Simulation summary

amorphous mixed oxide of indium, gallium and zinc in the atomic proportions 10:1:1, O atom (neighbours Ga at 1.88 Å (which has 4 O), Zn at 1.97 Å (4 O), In at 2.22 Å (5 O), In at 2.33 Å (5 O); 2.85 Å from the defect) at interstitial H (charge -1; as H on metal; nearest metals In at 1.8 Å, Zn at 2.7 Å, In at 2.9 Å, In at 3.3 Å and Ga at 3.3 Å) by LAK ΔSCF on r2SCAN geometries (remark: not checked against measurements; a learned potential made the glass; the structure isn't a minimum in HSE06; usually not the lowest form at this charge; without the cell's charged background, about 0.2 eV higher per unit of positive charge) => core-level O 1s binding-energy shift (relative to its element's mean in the defect-free film) 0.52 eV